Simulation summary

Calculations on oxygen vacancy with incorporated fluorine near the interface between amorphous Al₂O₃ and the amorphous SiO₂ beneath it (2.6 Å into the amorphous Al2O3 from interface 1) with HSE06 (remark: one site in one model; includes a wider rearrangement of the stack; not checked against measurements) yield a F binding energy relative to interstitial F 5.1 Å into a-Al₂O₃, positive if bound, EF at the CBM of a-Al₂O₃ of -0.15 eV.